Calculated properties

- Nb₄AlC₃ (0001) on top of Ta₃AlC₂ (0001): r2SCAN+rVV10 work of separation 5.92 J/m², shortest distance across 3.02 Å, contact potential -0.47 eV
- TiPtGe (110) on top of tetragonal PbTiO₃ (100): r2SCAN+rVV10 work of separation 1.83 J/m², shortest distance across 1.82 Å, interface dipole 1.70 eV
- HfMo₂ (100) on top of AlInN₂ (010) [wurtzite (10-10)]: r2SCAN+rVV10 (remark: this method failed a lab check: work of separation) work of separation 3.78 J/m²
- largely disordered AuTl on amorphous ZrO2 with 4.5 O/nm² between them: r2SCAN (remark: a learned potential made the glass) work function of the parted electrode 4.555 eV
- cubic LaAlO₃ (110) on top of Ga₂AsP (100) [zincblende (110)]: r2SCAN+rVV10 work of separation 1.64 J/m², shortest distance across 1.95 Å, interface dipole -1.96 eV
- Au (001)/Li₂SiO₃ (100): r2SCAN+rVV10 (remark: this method failed a lab check: a work of adhesion's change between two substrates) work of separation 0.50 J/m², work of adhesion (at most twice the metal's surface energy) 0.50 J/m², contact angle 130 degrees
- amorphous Al₀.₉Hf₀.₁O₁.₅₅/InGaAs₂ heterojunction: r2SCAN with hybrid band edges (remark: a learned potential made the glass; this method failed its lab check) electron barrier 2.952 eV, hole barrier 3.634 eV
- R-3m PtCoO2(0001) on P42/mnm SnO2(101): r2SCAN+rVV10 (remark: this method failed a lab check: work of separation) work of separation 3.97 J/m²